1. wurtzite InP (space group P63mc), nickel-for-indium substitution (NiIn), 1-in-18 replacement: WC (remark: doubtful: the moment doesn't fit the electron count, so bands are partly filled on this k-mesh) net spin moment of the cell 1.498 μB, largest spin moment on one atom 0.741 μB
2. NbTaGe (space group Pnma), silicon-for-germanium substitution (SiGe), 1-in-8 replacement: DFT-r2SCAN density of states within about 0.4 eV of the Fermi level 0.360 states/eV per atom
3. Cs2SiH6 (space group Fm-3m): DFT-PBEsol lowest optical phonon at the zone centre (negative if imaginary) 69.76 cm⁻¹
4. NiRu2Ba3O9 (space group P-3m1), neutral barium vacancy (VBa) (site 2 of 2), vs. pure elements, 30 atoms/cell: TPSS (remark: not the ground state; doubtful: it includes the strain energy of another functional's geometry) formation energy 7.57 eV
5. CaPtCuGa2 (space group P4/nmm), (100) surface, 8.5 Å film: DFT-PBEsol surface energy 1.13 J/m2
6. PtIrGe (space group F-43m), neutral germanium antisite on the platinum site (GePt), 24-atom simulation cell: DFT (LDA) density of states within about 0.4 eV of the Fermi level 0.285 states/eV per atom
7. CuWTi, (100) slab, about 8 Å thick, orientation given in the ordered crystal's axes, with silver in place of the outermost copper: DFT-HSE06 (remark: doubtful: the cells may be in different spin or electronic states, so their differences needn't come from the stated change) work function 3.86 eV
8. Ir4SbAs3S4 (space group R3): PET-OMat-S (machine-learned potential) bulk modulus 149 GPa
9. ScSbSe2Te (space group Cm), nanosheet, 2L: r²SCAN+D3(BJ) (remark: doubtful) ionization energy 4.75 eV
10. LaIrAs2 (space group R-3m): DFT-PBEsol bulk modulus 126 GPa
11. Hf3GeCN (space group P-3m1): DFT-r2SCAN density of states within about 0.4 eV of the Fermi level 0.293 states/eV per atom
12. Ru5ZrSc4 (space group P4/mmm), (101) surface, d_slab = 12.5 Å: DFT-r2SCAN mean distance to the nearest neighbour 2.682 Å, distance between the film's outermost nuclei 11.61 Å, shortest distance between two atoms 2.567 Å